Computed values

O dangling bond (backed by one Si) with added H near the interface of SiO2 on Si(001) (model 2), 3.8 Å into the a-SiO$_2$ from interface 2 / r²SCAN (remark: one site in one model; its depth differs with its charge; a lower structure may be missing; the same calculation in HSE06 missed its lab check) / binding energy (positive if bound) relative to interstitial H 5.3 Å into the amorphous SiO2 (Fermi level at the VBM of Si): 3.60 eV / binding energy (positive if bound) relative to interstitial H 5.3 Å into the amorphous SiO2 (Fermi level at mid-gap of Si): 3.60 eV / binding energy (positive if bound) relative to interstitial H 5.3 Å into the amorphous SiO2 (Fermi level at the CBM of Si): 3.29 eV